| compound | space group | system | method | remark | result |
|---|---|---|---|---|---|
| indium gallium zinc oxide (ZnInGaO<sub>4</sub>) | #160 | vacant Ga lattice site, ordered host, 1×10²⁰ defects per cm³ in charge state -3, excluding free-carrier scattering | HSE06 (partly with r2SCAN force constants) + T-matrix and Boltzmann transport | the same calculation in r2SCAN missed its lab check on dopants that give free carriers; the defect's scattering is probably a little low; the real, disordered material conducts heat much less well; a lower structure may have been missed; this charge state may not be the stable one | lattice contribution to the thermal conductivity in the c direction at room temperature 13.2 W/(m K) |
| c-boron nitride | - | La<sub>B</sub> defect, defect charge +2, carrier-phonon scattering not included | r2SCAN + T-matrix and Boltzmann transport | this method missed its lab check on dopants that give free carriers; the defect's scattering is probably a little low; rough, as it's largely extrapolated to long waves | lattice thermal conductivity (LTC) with 1 × 10^21 defects/cm^3 at room temperature 59.1 W/(m K) |
| 4H-silicon carbide | #186 | Ta<sub>C</sub> defect, polytype 4H, site C(k), defect charge +3, Ta off-site after relaxation, similar to interstitial + adjacent vacancy, free-carrier scattering excluded, 1E20 defects/cm3 | r2SCAN + T-matrix and Boltzmann transport | this method missed its lab check on dopants that give free carriers; the defect's scattering is probably a little low | lattice thermal conductivity perpendicular to the c axis at room temperature 95.4 W/(m K); lattice contribution to the thermal conductivity in the c direction at room temperature 89.9 W/(m K) |
| zinc-blende boron phosphide | - | As<sub>i</sub> defect, defect charge +1, carrier-phonon scattering not included | HSE06 (partly with r2SCAN force constants) + T-matrix and Boltzmann transport | the same calculation in r2SCAN missed its lab check on dopants that give free carriers; rough, as it's largely extrapolated to long waves; from a small supercell, whose images affect the defect strongly | lattice thermal conductivity (LTC) with 1 × 10^21 defects/cm^3 at room temperature 39.2 W/(m K) |
| beta-Si3N4 | P63/m | interstitial P, charge +2, 1 unpaired electron, no free-carrier scattering, 1e20 defects/cm³ | HSE06 (partly with r2SCAN force constants) + T-matrix and Boltzmann transport | the same calculation in r2SCAN missed its lab check on dopants that give free carriers; the defect's scattering is probably a little low; leaves out scattering by the defect's spin or reorientation; this method makes the pure crystal's conductivity far too high | lattice thermal conductivity perpendicular to the c axis at room temperature 77.6 W/(m K); lattice contribution to the thermal conductivity in the c direction at room temperature 151 W/(m K) |
| zinc-blende GeSi | - | Cr<sub>Ge</sub> defect, ordered configuration, -1 charge state, 3 unpaired spins, carrier scattering excluded, defect density 1e20 cm⁻³ | r2SCAN + T-matrix and Boltzmann transport | this method missed its lab check on dopants that give free carriers; leaves out scattering by the defect's spin or reorientation; rough, as its electronic state depends on the k-points; the real, disordered material conducts heat much less well | LTC at room temperature with a 20 nm boundary MFP 7.50 W/(m K); LTC at room temperature with a 100 nm boundary MFP 14.2 W/(m K); LTC at room temperature with a 1000 nm boundary MFP 20.0 W/(m K) |
| B1 magnesium oxide | - | Cr<sub>Mg</sub> defect, neutral charge state, spin moment 4 μ<sub>B</sub>, defect density 1×10²⁰ cm⁻³ | PBEsol (partly with r2SCAN force constants) + T-matrix and Boltzmann transport | the same calculation in r2SCAN missed its lab check; leaves out scattering by the defect's spin or reorientation; may not be converged in the phonon mesh; sensitive to a small gap between the defect's levels | κ<sub>L</sub> (300 K, defect mass perturbation only) 47.8 W/(m K); LTC at room temperature with the defect modelled solely by changes in interatomic force constants 48.3 W/(m K) |
| beta-gallium(III) oxide | #12 | C<sub>O</sub> defect, threefold O site with two tetrahedral Ga neighbors, charge -1, 1 unpaired electron(s), no free-carrier scattering, 1×10²⁰ cm⁻³, direction-averaged | r2SCAN + T-matrix and Boltzmann transport | this method missed its lab check on dopants that give free carriers; leaves out scattering by the defect's spin or reorientation | κ<sub>L</sub> (300 K, defect mass perturbation only) 18.7 W/(m K) |
| α-aluminum oxide | - | Se<sub>O</sub> defect, q = +4, Se relaxed into a vacancy–Se_i-like complex, phonon–electron scattering omitted, n<sub>def</sub> = 1 × 10^20 cm^-3, directional avg. | PBEsol (partly with r2SCAN force constants) + T-matrix and Boltzmann transport | the same calculation in r2SCAN missed its lab check on dopants that give free carriers; the defect's scattering is probably a little low | LTC at room temperature with the defect modelled solely by changes in interatomic force constants 23.8 W/(m K) |
| C | Fd-3m | Ca on C's site, neutral, 1e20 defects/cm³ | PBEsol (partly with r2SCAN force constants) + T-matrix and Boltzmann transport | the same calculation in r2SCAN missed its lab check; rough, as its electronic state depends on the k-points; the force constants are rough; sensitive to a small gap between the defect's levels | κ<sub>L</sub> (300 K, defect mass perturbation only) 821 W/(m K); LTC at room temperature with the defect modelled solely by changes in interatomic force constants 562 W/(m K) |
| zinc-blende ZnSe | F-43m | N on Se's site, charge -1, no free-carrier scattering | PBEsol (partly with r2SCAN force constants) + T-matrix and Boltzmann transport | the same calculation in r2SCAN missed its lab check on dopants that give free carriers; the defect's scattering is probably a little low | lattice thermal conductivity at room temperature for a defect concentration of 1 × 10¹⁷ cm⁻³ 18.1 W/(m K); κ<sub>lat</sub>(300 K) at a defect concentration of 1×10¹⁸ cm⁻³ 18.1 W/(m K); lattice thermal conductivity (LTC) with 1 × 10^19 defects/cm^3 at room temperature 17.6 W/(m K); lattice thermal conductivity at room temperature for a defect concentration of 1 × 10²⁰ cm⁻³ 14.9 W/(m K); lattice thermal conductivity (LTC) with 1 × 10^21 defects/cm^3 at room temperature 8.17 W/(m K) |
| aluminum antimonide (AlSb) | #216 | O<sub>i</sub> defect, charge state q = 0 | r2SCAN + T-matrix and Boltzmann transport | this method missed its lab check; rough, as an atom is too loosely held to be harmonic | lattice thermal conductivity at room temperature for a defect concentration of 1 × 10¹⁷ cm⁻³ 62.7 W/(m K); κ<sub>lat</sub>(300 K) at a defect concentration of 1×10¹⁸ cm⁻³ 61.3 W/(m K); lattice thermal conductivity (LTC) with 1 × 10^19 defects/cm^3 at room temperature 52.0 W/(m K); lattice thermal conductivity at room temperature for a defect concentration of 1 × 10²⁰ cm⁻³ 25.8 W/(m K); lattice thermal conductivity (LTC) with 1 × 10^21 defects/cm^3 at room temperature 9.03 W/(m K) |
| rutile GeO2 | P42/mnm | C on O's site, charge -1, 1 unpaired electron, no free-carrier scattering, 1e20 defects/cm³, averaged over directions | r2SCAN + T-matrix and Boltzmann transport | this method missed its lab check on dopants that give free carriers; the defect's scattering is probably a little low; leaves out scattering by the defect's spin or reorientation | LTC at room temperature with a 20 nm boundary MFP 14.2 W/(m K); LTC at room temperature with a 100 nm boundary MFP 25.7 W/(m K); LTC at room temperature with a 1000 nm boundary MFP 39.6 W/(m K) |
| ZB indium arsenide | - | Co<sub>In</sub> defect, q = -1, 3 unpaired spins, without phonon-carrier scattering | r2SCAN + T-matrix and Boltzmann transport | this method missed its lab check on dopants that give free carriers; the defect's scattering is probably a little low; leaves out scattering by the defect's spin or reorientation; the host's gap nearly or wholly closes in this functional | lattice thermal conductivity at room temperature for a defect concentration of 1 × 10¹⁷ cm⁻³ 24.2 W/(m K); κ<sub>lat</sub>(300 K) at a defect concentration of 1×10¹⁸ cm⁻³ 24.1 W/(m K); lattice thermal conductivity (LTC) with 1 × 10^19 defects/cm^3 at room temperature 23.3 W/(m K); lattice thermal conductivity at room temperature for a defect concentration of 1 × 10²⁰ cm⁻³ 18.7 W/(m K); lattice thermal conductivity (LTC) with 1 × 10^21 defects/cm^3 at room temperature 9.62 W/(m K) |
| ZB indium phosphide | - | C<sub>In</sub> defect, -1 charge state, C displaced from the lattice site on relaxation, without phonon–carrier scattering | HSE06 (partly with r2SCAN force constants) + T-matrix and Boltzmann transport | the same calculation in r2SCAN missed its lab check on dopants that give free carriers; the defect's scattering is probably a little low; rough, as its electronic state depends on the k-points | lattice thermal conductivity at room temperature for a defect concentration of 1 × 10¹⁷ cm⁻³ 71.2 W/(m K); κ<sub>lat</sub>(300 K) at a defect concentration of 1×10¹⁸ cm⁻³ 67.3 W/(m K); lattice thermal conductivity (LTC) with 1 × 10^19 defects/cm^3 at room temperature 47.7 W/(m K); lattice thermal conductivity at room temperature for a defect concentration of 1 × 10²⁰ cm⁻³ 21.3 W/(m K); lattice thermal conductivity (LTC) with 1 × 10^21 defects/cm^3 at room temperature 8.85 W/(m K) |
| cubic boron arsenide | #216 | Mo<sub>i</sub> defect, neutral, defect concentration 1 × 10²⁰ cm⁻³ | HSE06 (partly with r2SCAN force constants) + T-matrix and Boltzmann transport | the same calculation in r2SCAN missed its lab check; from a small supercell, whose images affect the defect strongly | LTC at room temperature with a 20 nm boundary MFP 13.9 W/(m K); LTC at room temperature with a 100 nm boundary MFP 26.9 W/(m K); LTC at room temperature with a 1000 nm boundary MFP 42.5 W/(m K) |
| bromellite (beryllium oxide) | - | As<sub>O</sub> defect, charge q = 0, spin moment 1 μ<sub>B</sub>, n<sub>def</sub> = 1×10²⁰ cm⁻³, orientationally averaged | PBEsol (partly with r2SCAN force constants) + T-matrix and Boltzmann transport | the same calculation in r2SCAN missed its lab check; leaves out scattering by the defect's spin or reorientation; from a small supercell, whose images affect the defect strongly; rough, as an atom is too loosely held to be harmonic | LTC at room temperature with a 20 nm boundary MFP 38.5 W/(m K); LTC at room temperature with a 100 nm boundary MFP 71.0 W/(m K); LTC at room temperature with a 1000 nm boundary MFP 93.2 W/(m K) |
| zinc-blende gallium phosphide | #216 | Cr<sub>Ga</sub> defect, 1 × 10^20 defects per cm^3, each with charge -1 and 4 unpaired electrons, no phonon scattering by free carriers | r2SCAN + T-matrix and Boltzmann transport | this method missed its lab check on dopants that give free carriers; the defect's scattering is probably a little low; leaves out scattering by the defect's spin or reorientation; rough, as its electronic state depends on the k-points | LTC at room temperature with a 20 nm boundary MFP 6.02 W/(m K); LTC at room temperature with a 100 nm boundary MFP 11.4 W/(m K); LTC at room temperature with a 1000 nm boundary MFP 16.2 W/(m K) |
| cubic aluminum phosphide | - | Ru<sub>Al</sub> defect, net charge +1 per defect, number density 1 x 10^20/cm^3, scattering by free charge carriers excluded | HSE06 (partly with r2SCAN force constants) + T-matrix and Boltzmann transport | the same calculation in r2SCAN missed its lab check on dopants that give free carriers; the defect's scattering is probably a little low | LTC at room temperature with a 20 nm boundary MFP 10.8 W/(m K); LTC at room temperature with a 100 nm boundary MFP 21.1 W/(m K); LTC at room temperature with a 1000 nm boundary MFP 34.0 W/(m K) |
| bixbyite indium(III) oxide | - | B<sub>O</sub> defect, 1E20 defects/cm3 of charge +5, B shifted off its lattice site (interstitial-like, adjacent vacancy), phonon scattering by carriers not included | r2SCAN + T-matrix and Boltzmann transport | this method missed its lab check on dopants that give free carriers; the defect's scattering is probably a little low | LTC at room temperature with a 20 nm boundary MFP 2.83 W/(m K); LTC at room temperature with a 100 nm boundary MFP 4.12 W/(m K); LTC at room temperature with a 1000 nm boundary MFP 6.56 W/(m K) |
| 2H-aluminum nitride | - | As<sub>Al</sub> defect, -1 charge state with 1 unpaired spin, without phonon-carrier scattering, isotropic average | PBEsol (partly with r2SCAN force constants) + T-matrix and Boltzmann transport | the same calculation in r2SCAN missed its lab check on dopants that give free carriers; the defect's scattering is probably a little low; leaves out scattering by the defect's spin or reorientation; rough, as it's largely extrapolated to long waves; from a small supercell, whose images affect the defect strongly | lattice thermal conductivity (LTC) with 1 × 10^21 defects/cm^3 at room temperature 28.5 W/(m K) |
| c-silicon | - | Cu<sub>i</sub> defect, charge-neutral paramagnetic centers with 1 unpaired electron, N<sub>def</sub> = 1×10^20 cm^-3 | HSE06 (partly with r2SCAN force constants) + T-matrix and Boltzmann transport | the same calculation in r2SCAN missed its lab check; leaves out scattering by the defect's spin or reorientation | LTC at room temperature with a 20 nm boundary MFP 14.7 W/(m K); LTC at room temperature with a 100 nm boundary MFP 30.0 W/(m K); LTC at room temperature with a 1000 nm boundary MFP 46.6 W/(m K) |
| zincite (zinc oxide) | - | Sb<sub>Zn</sub> defect, q = +2, 1 unpaired spin, defect density 1e20 cm⁻³, without phonon-carrier scattering | r2SCAN + T-matrix and Boltzmann transport | this method missed its lab check on dopants that give free carriers; the defect's scattering is probably a little low; leaves out scattering by the defect's spin or reorientation | lattice thermal conductivity perpendicular to the c axis at room temperature 18.3 W/(m K); lattice contribution to the thermal conductivity in the c direction at room temperature 20.0 W/(m K) |
| monoclinic hafnia | #14 | Mg<sub>Hf</sub> defect, +1 charge state with 1 unpaired spin, without phonon-carrier scattering, isotropic average | HSE06 (partly with r2SCAN force constants) + T-matrix and Boltzmann transport | the same calculation in r2SCAN missed its lab check on dopants that give free carriers; the defect's scattering is probably a little low; leaves out scattering by the defect's spin or reorientation; the host's anharmonic force constants fit less well than usual | lattice thermal conductivity at room temperature for a defect concentration of 1 × 10¹⁷ cm⁻³ 13.0 W/(m K); κ<sub>lat</sub>(300 K) at a defect concentration of 1×10¹⁸ cm⁻³ 13.0 W/(m K); lattice thermal conductivity (LTC) with 1 × 10^19 defects/cm^3 at room temperature 12.4 W/(m K); lattice thermal conductivity at room temperature for a defect concentration of 1 × 10²⁰ cm⁻³ 9.17 W/(m K); lattice thermal conductivity (LTC) with 1 × 10^21 defects/cm^3 at room temperature 4.24 W/(m K) |